- tetragonal Ga2CuTe4 [P-42m, tetragonal]: HSE calculated band gap 0.0 eV
- Ga4P3As [R-3m]: r²SCAN lowest optical phonon at the zone centre (negative if imaginary) -38.87 cm⁻¹
- tetragonal Cd2RhMg3 [P4/mmm, tetragonal]: r²SCAN density of states within about 0.2 eV of the Fermi level 0.298 states/eV per atom
- monoclinic SnThK2S4 [P2/m, monoclinic]: HISS+SOC mean electron mass 0.74 electron masses
- tetragonal GaRhBa [P4/nmm, tetragonal], on the lattice of SrRhGa: HSE lowest optical phonon at the zone centre (negative if imaginary) 64.42 cm⁻¹
- rhombohedral Ga3InBSb5 [R3m, rhombohedral]: rMS-RPBEl density of states within about 0.2 eV of the Fermi level 0.056 states/eV per atom
- K2Li2SnTe4 [Fmm2]: DFT-LDA hole mass (harmonic mean over directions) 0.656 m_e
- orthorhombic lanthanum lutetium oxide [Pmn21, orthorhombic]: GGA-PBEsol volume 14 Å³ per atom
- orthorhombic AlNa3As2 [Ibam, orthorhombic]: r²SCAN energy of formation -0.7 eV per atom
- tetragonal NiRh2MgC [P4/mmm, tetragonal]: HSE density of states within about 0.2 eV of the Fermi level 0.077 states/eV per atom, shear modulus (Hill average) 103.2 GPa, Young's modulus (Hill average) 267.1 GPa, elastic constant C11 410.8 GPa, elastic constant C12 150.7 GPa, elastic constant C13 122.8 GPa
- cubic Cr4NbHf [F-43m, cubic], +3% biaxial strain in the (110) plane: v2-sregTM density of states within about 0.2 eV of the Fermi level 0.657 states/eV per atom
- trigonal Nb5HfC3N3 [P3m1, trigonal]: r2SCAN-L energy of formation -1.0 eV per atom